crystal  space group  system  method  remark  result
tetragonal Sc2GeS  I-42d  -  BEEF-vdW  -  computed smallest direct gap 0.530 eV
monoclinic ZnSbO2F  P21/m  -  r2SCAN+rVV10  -  computed smallest direct gap 3.370 eV
rhombohedral CuSiAsS  R3m  -  HSE06  -  computed smallest direct gap 1.326 eV; hole mass (harmonic mean over directions) 0.374 m_e
GaAl3AsSb3  R3m  +1.5% uniaxial strain along [1-100]  PBEsol  doubtful: the gap is so narrow that the bands may be crossed or inverted  computed smallest direct gap 0.092 eV